Simulation summary

We ran LAK on r²SCAN geometries on an O atom (bonded to 2 In and 2 Ga; 2.29 Å from the defect) at an O vacancy holding one H (charge -1; as H on metal; the missing O was bonded to 1 In and 3 Ga; nearest metals Ga at 1.7 Å, Ga at 1.9 Å, Ga at 2.2 Å, In at 2.5 Å and Ga at 3.4 Å) in amorphous In-Ga oxide (In:Ga = 1:2) (remark: such values missed their lab check; a learned potential made the glass; it may ionize in a larger cell; metals trap two of the electrons, and in HSE06 such forms are almost never as stable as charge +1) and found that its ¹⁷O NMR quadrupolar coupling parameter C_Q is 2.25 MHz. We ran LAK on r²SCAN geometries on an O atom (bonded to 3 In and 1 Zn at 1.93 to 2.23 Å) in amorphous In-Zn oxide (In:Zn = 2:1) (defect-free, quenched sample 6) (remark: such values missed their lab check; a learned potential made the glass) and found that its ¹⁷O NMR quadrupolar coupling parameter C_Q is 1.83 MHz. When an O atom (bonded to 3 In, 1 Ga and 1 Zn; 3.43 Å from the defect) at an O vacancy holding one H (charge -1; as H on metal; the missing O was bonded to 4 In; nearest metals In at 2.1 Å, In at 2.1 Å, In at 2.5 Å, In at 2.6 Å and In at 2.8 Å) in a-In–Ga–Zn–O with cation ratio In:Ga:Zn = 3:1:1 is calculated with LAK on r²SCAN geometries (remark: such values missed their lab check; a learned potential made the glass; it may ionize in a larger cell; metals trap two of the electrons, and in HSE06 such forms are almost never as stable as charge +1), the ¹⁷O NMR quadrupolar coupling parameter C_Q is 1.57 MHz. We ran LAK on r²SCAN geometries on an O atom (neighbours Ga at 1.83 Å (which has 4 O), Zn at 1.92 Å (4 O), Ga at 1.97 Å (4 O), Zn at 2.37 Å (5 O); 2.63 Å from the defect) at interstitial H (charge -1; as H on metal; nearest metals Ga at 1.6 Å, Ga at 2.7 Å, Ga at 2.9 Å, Zn at 3.2 Å and Zn at 3.4 Å) in amorphous In-Ga-Zn oxide (In:Ga:Zn = 1:2:1) (remark: such values missed their lab check; a learned potential made the glass; usually not the lowest form at this charge) and found that its ¹⁷O NMR quadrupolar coupling parameter C_Q is 3.73 MHz and its EFG tensor asymmetry is 0.43. When an O atom (neighbours In at 2.05 Å (which has 7 O), In at 2.09 Å (5 O), Ga at 2.11 Å (5 O), In at 2.14 Å (5 O); 2.52 Å from the defect) at interstitial H (charge -1; as H on metal; nearest metals Ga at 1.6 Å, In at 2.1 Å, In at 2.6 Å, In at 3.2 Å and In at 3.5 Å) in In-Ga-O in the amorphous phase (In:Ga at. ratio 2:1) is calculated with LAK on r²SCAN geometries (remark: such values missed their lab check; a learned potential made the glass; usually not the lowest form at this charge), the ¹⁷O NMR quadrupolar coupling parameter C_Q is 2.04 MHz and the EFG tensor asymmetry is 0.42. When an O atom (bonded to 3 In and 1 Zn; 3.86 Å from the defect) at interstitial H (charge +1; as a hydroxyl; nearest metals Zn at 2.5 Å, In at 2.6 Å, In at 2.6 Å, In at 3.0 Å and Zn at 3.2 Å) in In-Zn-O in the amorphous phase (In:Zn at. ratio 5:1) is calculated with HSE06 on r²SCAN geometries (remark: such values missed their lab check; a learned potential made the glass), the ¹⁷O NMR quadrupolar coupling parameter C_Q is -3.72 MHz. We ran r2SCAN meta-GGA on an O atom (bonded to 2 Ga and 1 Zn; 3.80 Å from the defect) at interstitial H (charge +1; as a hydroxyl; nearest metals Zn at 2.3 Å, Zn at 2.5 Å, Ga at 2.7 Å, Ga at 3.0 Å and In at 3.0 Å) in a-InGaZnO4 (cooling rate 270 K/ps) (remark: such values missed their lab check; a learned potential made the glass) and found that its ¹⁷O NMR quadrupolar coupling parameter C_Q is 5.95 MHz and its EFG tensor asymmetry is 0.37. We ran LAK on r²SCAN geometries on an O atom (bonded to 2 In and 2 Zn; to 2 In and 3 Zn without the defect; 2.87 Å from the defect) at an O vacancy holding two H (charge 0; as two H on metals; the missing O was bonded to 2 In and 2 Zn; nearest metals In at 2.1 Å, Zn at 2.2 Å, Zn at 2.4 Å, In at 2.8 Å and Zn at 3.0 Å) in In-Zn-O in the amorphous phase (In:Zn at. ratio 1:2) (remark: such values missed their lab check; a learned potential made the glass; includes a lasting rearrangement of the glass) and found that its ¹⁷O NMR quadrupolar coupling parameter C_Q is 1.49 MHz. When an O atom (bonded to 1 In, 1 Ga and 1 Zn; to 2 In, 1 Ga and 1 Zn without the defect; 3.20 Å from the defect) at an O vacancy holding one H (charge -1; as H on metal; the missing O was bonded to 1 In, 1 Ga and 1 Zn; nearest metals Ga at 1.5 Å, Zn at 1.9 Å, In at 2.0 Å, Zn at 3.4 Å and Zn at 3.7 Å) in amorphous In-Ga-Zn oxide (In:Ga:Zn = 2:1:2) is calculated with r2SCAN meta-GGA (remark: such values missed their lab check; a learned potential made the glass; it may ionize in a larger cell; metals trap two of the electrons, and in HSE06 such forms are almost never as stable as charge +1), the ¹⁷O NMR quadrupolar coupling parameter C_Q is 2.75 MHz and the EFG tensor asymmetry is 0.46. We ran LAK on r²SCAN geometries on an O atom (bonded to 1 Ga and 3 Zn at 1.93 to 2.07 Å) in a-In–Ga–Zn–O with cation ratio In:Ga:Zn = 1:3:6 (defect-free, quenched sample 7) (remark: such values missed their lab check; a learned potential made the glass) and found that its ¹⁷O NMR quadrupolar coupling parameter C_Q is 1.15 MHz. We ran HSE06 on r²SCAN geometries on an O atom (bonded to 2 In and 1 Ga; 2.35 Å from the defect) at an O vacancy holding one H (charge -1; as H on metal; the missing O was bonded to 1 In and 2 Ga; nearest metals Ga at 1.8 Å, In at 2.4 Å, Ga at 2.8 Å, In at 3.4 Å and Ga at 3.5 Å) in a-In–Ga–Zn–O with cation ratio In:Ga:Zn = 3:2:1 (remark: such values missed their lab check; a learned potential made the glass; it may ionize in a larger cell; metals trap two of the electrons, and in HSE06 such forms are almost never as stable as charge +1) and found that its ¹⁷O NMR quadrupolar coupling parameter C_Q is 6.30 MHz. We ran r²SCAN with semicore states on an O atom (bonded to 2 Ga and 1 Zn at 1.82 to 2.02 Å) in a-In–Ga–Zn–O with cation ratio In:Ga:Zn = 2:3:1 (defect-free, quenched sample 7) (remark: such values missed their lab check; a learned potential made the glass) and found that its ¹⁷O NMR quadrupolar coupling parameter C_Q is 5.99 MHz.